{"compound": "formation of the C2H⁺/F⁻ ion pair in electron collisions with free C2HF molecules", "system": "parent molecule: fluoroacetylene", "method": "PBE0-D3(BJ)//ωB97X-D3(BJ)", "remark": "not checked against measurements", "thermodynamic threshold energy at 0 K [eV]": 13.85}
{"compound": "electron-impact cracking of NbO(OH) gas to NbO⁺ + OH + 2e⁻", "method": "ωB97M-V//ωB97X-D3(BJ)", "remark": "not checked against measurements", "thermodynamic threshold energy at 0 K [eV]": 11.68}
{"compound": "dissociative electron capture by gaseous NiF3 to give NiF2⁻ and atomic fluorine", "method": "B2GP-PLYP-D3(BJ)//ωB97X-D3(BJ)", "remark": "not checked against measurements; an electronic state is unsure; spin-contaminated", "thermodynamic threshold energy at 0 K [eV]": -0.57}
{"compound": "the gas-phase dissociative electron attachment e⁻ + LaCl3(NHMe2) → LaCl2(NHMe2) + Cl⁻", "method": "ωB97M-V//ωB97X-D3(BJ)", "remark": "not checked against measurements", "thermodynamic threshold energy at 0 K [eV]": 2.17}
{"compound": "gas-phase dissociative electron attachment e⁻ + B(CH2tBu)Cl2 → B(CH2tBu)Cl + Cl⁻", "method": "r2SCAN-D4//ωB97X-D3(BJ)", "remark": "not checked against measurements", "thermodynamic threshold energy at 0 K [eV]": 1.42}
{"compound": "gas-phase dissociative ionization e⁻ + AlBr3(PMe3) → AlBr3⁺ + PMe3 + 2 e⁻", "method": "B2GP-PLYP-D3(BJ)//ωB97X-D3(BJ)", "remark": "not checked against measurements", "thermodynamic threshold energy at 0 K [eV]": 12.10}
{"compound": "dissociative electron attachment to gas-phase NHCl2 yielding Cl⁻ and NHCl", "method": "ωB97M-V//ωB97X-D3(BJ)", "remark": "not checked against measurements", "thermodynamic threshold energy at 0 K [eV]": -1.56}
{"compound": "gas-phase ion-pair dissociation e⁻ + TiH2F2 → TiH2F⁺ (rearranged) + F⁻ + e⁻", "method": "PBE0-D3(BJ)//ωB97X-D3(BJ)", "remark": "not checked against measurements", "thermodynamic threshold energy at 0 K [eV]": 10.22}
{"compound": "the gas-phase ion-pair formation e⁻ + NHF2 → NF2⁺ + H⁻ + e⁻", "method": "B2GP-PLYP-D3(BJ)//ωB97X-D3(BJ)", "remark": "not checked against measurements", "thermodynamic threshold energy at 0 K [eV]": 14.18}
{"compound": "the gas-phase dissociative electron attachment e⁻ + CoI2 → CoI⁻ + I", "method": "B2GP-PLYP-D3(BJ)//ωB97X-D3(BJ)", "remark": "not checked against measurements; a ground state's spin is unsure", "thermodynamic threshold energy at 0 K [eV]": 1.61}
{"compound": "formation of the MnO2⁺/O⁻ ion pair in electron collisions with free MnO3 molecules", "method": "CCSD(T)//ωB97X-D3(BJ)", "remark": "not checked against measurements; some of this molecule's thresholds have a large triples correction; spin-contaminated; a ground state's spin is unsure", "thermodynamic threshold energy at 0 K [eV]": 12.74}
{"compound": "gas-phase electron-impact dissociative ionization e + GaF2(OH) → GaF(OH)⁺ + F + 2e", "method": "PBE0-D3(BJ)//ωB97X-D3(BJ)", "remark": "not checked against measurements", "thermodynamic threshold energy at 0 K [eV]": 13.57}
{"compound": "gas-phase electron-impact dissociative ionization e + GaOCl → GaO⁺ + Cl + 2e", "method": "PBE0-D3(BJ)//ωB97X-D3(BJ)", "remark": "not checked against measurements", "thermodynamic threshold energy at 0 K [eV]": 13.41}
{"compound": "gas-phase dissociative ionization e⁻ + Hf(NMe2)3(OiPr) → Hf(NMe2)3⁺ + OiPr + 2 e⁻", "method": "B2GP-PLYP-D3(BJ)//ωB97X-D3(BJ)", "remark": "not checked against measurements", "thermodynamic threshold energy at 0 K [eV]": 10.65}
{"compound": "formation of the Sn(NH2)⁺/Cl⁻ ion pair in electron collisions with free SnCl(NH2) molecules", "method": "PBE0-D3(BJ)//ωB97X-D3(BJ)", "remark": "not checked against measurements", "thermodynamic threshold energy at 0 K [eV]": 7.20}
{"compound": "the gas-phase ion-pair formation e⁻ + SnH2Cl → SnH2⁺ (as loosely held pieces) + Cl⁻ + e⁻", "method": "PBE0-D3(BJ)//ωB97X-D3(BJ)", "remark": "not checked against measurements", "thermodynamic threshold energy at 0 K [eV]": 7.16}
{"compound": "gas-phase dissociative ionization e⁻ + AlH2(OMe) → AlH(OMe)⁺ + H + 2 e⁻", "method": "PBE0-D3(BJ)//ωB97X-D3(BJ)", "remark": "not checked against measurements", "thermodynamic threshold energy at 0 K [eV]": 10.32}
{"compound": "dissociative (e,2e) ionization of gas-phase Li(OH) to OH⁺ and neutral Li", "method": "r2SCAN-D4//ωB97X-D3(BJ)", "remark": "not checked against measurements", "thermodynamic threshold energy at 0 K [eV]": 17.16}
{"compound": "gas-phase ion-pair formation e⁻ + SnH2(SiH3) → SnH2⁺ (as loosely held pieces) + SiH3⁻ + e⁻", "method": "r2SCAN-D4//ωB97X-D3(BJ)", "remark": "not checked against measurements", "thermodynamic threshold energy at 0 K [eV]": 8.32}
{"compound": "the gas-phase dissociative ionization e⁻ + Ir(CO)(PF3) → Ir(PF3)⁺ + CO + 2 e⁻", "method": "ωB97M-V//ωB97X-D3(BJ)", "remark": "not checked against measurements", "thermodynamic threshold energy at 0 K [eV]": 10.11}
{"compound": "formation of the CoO⁺/O⁻ ion pair in electron collisions with free CoO2 molecules", "method": "B2GP-PLYP-D3(BJ)//ωB97X-D3(BJ)", "remark": "not checked against measurements; a ground state's spin is unsure", "thermodynamic threshold energy at 0 K [eV]": 10.67}
{"compound": "gas-phase dissociative ionization e⁻ + La(iPr-fmd)2 → La(iPr-fmd) + iPr-fmd⁺ (rearranged) + 2 e⁻", "system": "iPr-fmd: N,N'-diisopropylformamidinato", "method": "ωB97M-V//ωB97X-D3(BJ)", "remark": "not checked against measurements; a ground state's spin is unsure", "thermodynamic threshold energy at 0 K [eV]": 10.28}
{"compound": "gas-phase electron-impact dissociative ionization BH(OH2) + e⁻ → H⁺ + B(OH2) + 2e⁻", "method": "PBE0-D3(BJ)//ωB97X-D3(BJ)", "remark": "not checked against measurements; a structure keeps a stray imaginary mode; the neutral has a lower form", "thermodynamic threshold energy at 0 K [eV]": 17.10}
{"compound": "fragmentation of an isolated HfF(NH2) molecule into HfF⁻ and NH2 upon electron attachment", "method": "ωB97M-V//ωB97X-D3(BJ)", "remark": "not checked against measurements; the spin-orbit correction may lower a closed shell slightly too much", "thermodynamic threshold energy at 0 K [eV]": 4.39}